Relaxed structures from a DFT study of InAs (F-43m); in biaxial tension in (110)

They can include metastable forms, forms that only their symmetry keeps from distorting, and reference structures, such as a clean host or a free molecule. Many lattices were held, and may come from another functional.

The crystal (InAs), relaxed in r2SCAN with its biaxial tensile strain held at 0.8% and its other strains free:
{"group": "Imm2", "cell": {"a": 4.297, "b": 4.355, "c": 6.159}, "sites": [["As", "2b", 0, 0.5, 0.7511], ["In", "2a", 0, 0, 0.9989]]}

The crystal (InAs), relaxed in r2SCAN with its biaxial tensile strain held at 2% and its other strains free:
{"group": "Imm2", "cell": {"a": 4.265, "b": 4.407, "c": 6.232}, "sites": [["As", "2b", 0, 0.5, 0.7524], ["In", "2a", 0, 0, 0.9976]]}

The crystal (InAs), relaxed in r2SCAN with its biaxial tensile strain held at 4% and its other strains free:
{"group": "Imm2", "cell": {"a": 4.22, "b": 4.493, "c": 6.354}, "sites": [["As", "2a", 0, 0, 0.7541], ["In", "2b", 0, 0.5, 0.9959]]}

The crystal (InAs), relaxed in r2SCAN with its biaxial tensile strain held at 6% and its other strains free:
{"group": "Imm2", "cell": {"a": 4.185, "b": 4.58, "c": 6.477}, "sites": [["As", "2b", 0, 0.5, 0.7552], ["In", "2a", 0, 0, 0.9948]]}

The crystal (InAs), relaxed in r2SCAN with its biaxial tensile strain held at 8% and its other strains free:
{"group": "Imm2", "cell": {"a": 4.155, "b": 4.666, "c": 6.599}, "sites": [["As", "2b", 0, 0.5, 0.7557], ["In", "2a", 0, 0, 0.9943]]}

The crystal (InAs), relaxed in r2SCAN with its biaxial tensile strain held at 10% and its other strains free:
{"group": "Imm2", "cell": {"a": 4.127, "b": 4.752, "c": 6.721}, "sites": [["As", "2a", 0, 0, 0.7561], ["In", "2b", 0, 0.5, 0.9939]]}

The crystal (InAs), relaxed in r2SCAN with its biaxial tensile strain held at 12% and its other strains free:
{"group": "Imm2", "cell": {"a": 4.106, "b": 4.839, "c": 6.843}, "sites": [["As", "2a", 0, 0, 0.7558], ["In", "2b", 0, 0.5, 0.9942]]}

The crystal (InAs), relaxed in r2SCAN with its biaxial tensile strain held at 14% and its other strains free:
{"group": "Imm2", "cell": {"a": 4.085, "b": 4.925, "c": 6.965}, "sites": [["As", "2b", 0, 0.5, 0.7555], ["In", "2a", 0, 0, 0.9945]]}

The crystal (InAs), relaxed in r2SCAN with its biaxial tensile strain held at 16% and its other strains free:
{"group": "Imm2", "cell": {"a": 4.07, "b": 5.012, "c": 7.088}, "sites": [["As", "2a", 0, 0, 0.7542], ["In", "2b", 0, 0.5, 0.9958]]}

The crystal (InAs), relaxed in r2SCAN with its biaxial tensile strain held at 20% and its other strains free:
{"group": "Imm2", "cell": {"a": 4.033, "b": 5.185, "c": 7.332}, "sites": [["As", "2b", 0, 0.5, 0.7517], ["In", "2a", 0, 0, 0.9983]]}

The crystal (InAs), relaxed in r2SCAN with its biaxial tensile strain held at 22% and its other strains free:
{"group": "Imm2", "cell": {"a": 4.014, "b": 5.271, "c": 7.454}, "sites": [["As", "2b", 0, 0.5, 0.7501], ["In", "2a", 0, 0, 0.9999]]}

The crystal (InAs), relaxed in r2SCAN with its biaxial tensile strain held at 18% and its other strains free:
{"group": "Imm2", "cell": {"a": 4.051, "b": 5.098, "c": 7.21}, "sites": [["As", "2b", 0, 0.5, 0.7531], ["In", "2a", 0, 0, 0.9969]]}

The crystal (InAs), relaxed in PBEsol with its biaxial tensile strain held at 0.8% and its other strains free:
{"group": "Imm2", "cell": {"a": 4.28, "b": 4.338, "c": 6.135}, "sites": [["As", "2b", 0, 0.5, 0.7511], ["In", "2a", 0, 0, 0.9989]]}

The crystal (InAs), relaxed in PBEsol with its biaxial tensile strain held at 2% and its other strains free:
{"group": "Imm2", "cell": {"a": 4.247, "b": 4.39, "c": 6.208}, "sites": [["As", "2a", 0, 0, 0.7525], ["In", "2b", 0, 0.5, 0.9975]]}

The crystal (InAs), relaxed in PBEsol with its biaxial tensile strain held at 4% and its other strains free:
{"group": "Imm2", "cell": {"a": 4.201, "b": 4.476, "c": 6.33}, "sites": [["As", "2a", 0, 0, 0.7543], ["In", "2b", 0, 0.5, 0.9957]]}

The crystal (InAs), relaxed in PBEsol with its biaxial tensile strain held at 6% and its other strains free:
{"group": "Imm2", "cell": {"a": 4.16, "b": 4.562, "c": 6.452}, "sites": [["As", "2b", 0, 0.5, 0.7557], ["In", "2a", 0, 0, 0.9943]]}

The crystal (InAs), relaxed in PBEsol with its biaxial tensile strain held at 8% and its other strains free:
{"group": "Imm2", "cell": {"a": 4.125, "b": 4.648, "c": 6.573}, "sites": [["As", "2b", 0, 0.5, 0.7566], ["In", "2a", 0, 0, 0.9934]]}

The crystal (InAs), relaxed in PBEsol with its biaxial tensile strain held at 10% and its other strains free:
{"group": "Imm2", "cell": {"a": 4.092, "b": 4.734, "c": 6.695}, "sites": [["As", "2a", 0, 0, 0.7573], ["In", "2b", 0, 0.5, 0.9927]]}

The crystal (InAs), relaxed in PBEsol with its biaxial tensile strain held at 12% and its other strains free:
{"group": "Imm2", "cell": {"a": 4.063, "b": 4.82, "c": 6.817}, "sites": [["As", "2a", 0, 0, 0.7574], ["In", "2b", 0, 0.5, 0.9926]]}

The crystal (InAs), relaxed in PBEsol with its biaxial tensile strain held at 14% and its other strains free:
{"group": "Imm2", "cell": {"a": 4.026, "b": 4.906, "c": 6.939}, "sites": [["As", "2b", 0, 0.5, 0.7578], ["In", "2a", 0, 0, 0.9922]]}

The crystal (InAs), relaxed in PBEsol with its biaxial tensile strain held at 18% and its other strains free:
{"group": "Imm2", "cell": {"a": 3.841, "b": 5.078, "c": 7.182}, "sites": [["As", "2b", 0, 0.5, 0.7631], ["In", "2a", 0, 0, 0.9869]]}

The crystal (InAs), relaxed in PBEsol with its biaxial tensile strain held at 16% and its other strains free:
{"group": "Imm2", "cell": {"a": 3.976, "b": 4.992, "c": 7.06}, "sites": [["As", "2b", 0, 0.5, 0.7587], ["In", "2a", 0, 0, 0.9913]]}

The crystal (InAs), relaxed in RPBE with its biaxial tensile strain held at 0.8% and its other strains free:
{"group": "Imm2", "cell": {"a": 4.402, "b": 4.458, "c": 6.305}, "sites": [["As", "2b", 0, 0.5, 0.7509], ["In", "2a", 0, 0, 0.9991]]}

The crystal (InAs), relaxed in RPBE with its biaxial tensile strain held at 2% and its other strains free:
{"group": "Imm2", "cell": {"a": 4.374, "b": 4.511, "c": 6.38}, "sites": [["As", "2b", 0, 0.5, 0.752], ["In", "2a", 0, 0, 0.998]]}

The crystal (InAs), relaxed in RPBE with its biaxial tensile strain held at 4% and its other strains free:
{"group": "Imm2", "cell": {"a": 4.335, "b": 4.6, "c": 6.505}, "sites": [["As", "2b", 0, 0.5, 0.7533], ["In", "2a", 0, 0, 0.9967]]}

The crystal (InAs), relaxed in RPBE with its biaxial tensile strain held at 6% and its other strains free:
{"group": "Imm2", "cell": {"a": 4.301, "b": 4.688, "c": 6.63}, "sites": [["As", "2b", 0, 0.5, 0.7542], ["In", "2a", 0, 0, 0.9958]]}

The crystal (InAs), relaxed in RPBE with its biaxial tensile strain held at 8% and its other strains free:
{"group": "Imm2", "cell": {"a": 4.274, "b": 4.777, "c": 6.755}, "sites": [["As", "2b", 0, 0.5, 0.7547], ["In", "2a", 0, 0, 0.9953]]}

The crystal (InAs), relaxed in RPBE with its biaxial tensile strain held at 10% and its other strains free:
{"group": "Imm2", "cell": {"a": 4.249, "b": 4.865, "c": 6.881}, "sites": [["As", "2b", 0, 0.5, 0.7548], ["In", "2a", 0, 0, 0.9952]]}

The crystal (InAs), relaxed in RPBE with its biaxial tensile strain held at 12% and its other strains free:
{"group": "Imm2", "cell": {"a": 4.229, "b": 4.954, "c": 7.006}, "sites": [["As", "2b", 0, 0.5, 0.7543], ["In", "2a", 0, 0, 0.9957]]}

The crystal (InAs), relaxed in RPBE with its biaxial tensile strain held at 14% and its other strains free:
{"group": "Imm2", "cell": {"a": 4.209, "b": 5.042, "c": 7.131}, "sites": [["As", "2a", 0, 0, 0.7538], ["In", "2b", 0, 0.5, 0.9962]]}

The crystal (InAs), relaxed in RPBE with its biaxial tensile strain held at 18% and its other strains free:
{"group": "Imm2", "cell": {"a": 4.178, "b": 5.219, "c": 7.381}, "sites": [["As", "2b", 0, 0.5, 0.751], ["In", "2a", 0, 0, 0.999]]}

The crystal (InAs), relaxed in RPBE with its biaxial tensile strain held at 20% and its other strains free:
{"group": "Imm2", "cell": {"a": 4.167, "b": 5.308, "c": 7.506}, "sites": [["As", "2b", 0, 0.5, 0.7489], ["In", "2a", 0, 0, 0.0011]]}

The crystal (InAs), relaxed in RPBE with its biaxial tensile strain held at 16% and its other strains free:
{"group": "Imm2", "cell": {"a": 4.195, "b": 5.131, "c": 7.256}, "sites": [["As", "2a", 0, 0, 0.7524], ["In", "2b", 0, 0.5, 0.9976]]}
